Calculated properties

(100) CdCa₂AsSb surface (space group Cmc2₁), thickness t = 6.6 Å
functional: r2SCAN meta-GGA
theoretical energy band gap: 0.57 eV

ScNbSi (space group P4/nmm), neutral Sc vacancy, 24-atom cell, from the pure elements
functional: r2SCAN meta-GGA
defect formation energy: 3.44 eV

Zn₃AuSc₄ (space group P4/mmm)
functional: r2SCAN-L
electronic density of states near the Fermi level (within about 0.4 eV): 0.766 states/eV per atom

Fr3HBr2 (space group P-3m1)
functional: DFT (PBEsol)
average volume per atom: 43.7 Å3/atom

Ac2ZnMnO6 (space group C2/m), neutral F interstitial, 30-atom cell, from the pure elements
functional: DFT (PBEsol)
defect formation energy: 0.78 eV

(101) NiRu₄Zr₅ surface (space group P4/mmm), thickness t = 9.5 Å
functional: r2SCAN+rVV10
remark: doubtful
electronic density of states near the Fermi level (within about 0.2 eV): 0.716 states/eV per atom

Zr8Al3In (space group Imm2)
functional: MACE-MPA-0 (machine-learned potential)
arithmetic mean of the Voigt and Reuss shear moduli: 51.76 GPa
Young's modulus E in the Hill approximation: 133.5 GPa
highest Gamma-point phonon wavenumber of the calculated cell: 290.1 cm^-1
ΔE_mix vs. P63/mmc Zr₂In and P63/mmc Zr₂Al: 6.499 meV atom⁻¹
polycrystalline Poisson's ratio ν (Hill average): 0.289
polycrystalline longitudinal sound velocity: 5.341 km s⁻¹

MgO
functional: r2SCAN meta-GGA
median optical transition energy E_med: 12.49 eV

ordered InP₀.₁₂₅As₀.₈₇₅ (space group Pm), neutral P-on-As antisite defect (P_As) (site 2 of 7), 32-atom simulation cell, with respect to the elemental phases
functional: SCAN+rVV10
remark: doubtful: it includes the strain energy of another functional's geometry
defect formation energy: 0.03 eV

Ag₂W₃ (space group C2/m)
functional: DFT (PBEsol)
average volume per atom: 15.9 Å3/atom

Zr3SnO8 (space group P-43m)
functional: r2SCAN meta-GGA
arithmetic mean of the Voigt and Reuss shear moduli: 51.07 GPa
Young's modulus E in the Hill approximation: 142.6 GPa
C11: 369.3 GPa
C12: 157.5 GPa
C44: 29.85 GPa
polycrystalline Poisson's ratio ν (Hill average): 0.396

ZnGeP₂ (space group C2)
functional: HSE06 hybrid DFT
directional harmonic mean hole mass ⟨1/mh*⟩⁻¹: 0.220 m0
arithmetic mean of the Voigt and Reuss shear moduli: 53.78 GPa
Young's modulus E in the Hill approximation: 132.8 GPa
polycrystalline Poisson's ratio ν (Hill average): 0.235
polycrystalline longitudinal sound velocity: 6.128 km s⁻¹
polycrystalline transverse sound velocity: 3.606 km s⁻¹
observed: ZnGeP2 (chalcopyrite, I-42d): hole mass = 0.5 m_e

RhVAs (space group Pnma)
functional: HSE06 hybrid DFT
electronic density of states near the Fermi level (within about 0.4 eV): 0.433 states/eV per atom
spin polarization ratio near the Fermi energy: -4.23 %
maximum site-projected spin moment: 1.903 Bohr magnetons

Ga₂HgSe₂Te₂ (space group C2), neutral Ar at an interstitial site (Arᵢ), 35-atom simulation cell, with respect to the elemental phases
functional: HSE06 hybrid DFT
defect formation energy: 2.23 eV

(110) RhCaN surface (space group P4/mmm), thickness t = 7.5 Å
functional: DFT (PBEsol)
electronic density of states near the Fermi level (within about 0.2 eV): 0.422 states/eV per atom

Rb2CuF5 (space group P4/mmm), neutral Cu vacancy, 32-atom cell
functional: r2SCAN meta-GGA
remark: doubtful: the moment doesn't fit the electron count, so bands are partly filled on this k-mesh
net spin magnetisation per cell: 1.283 Bohr magnetons
maximum site-projected spin moment: 1.128 Bohr magnetons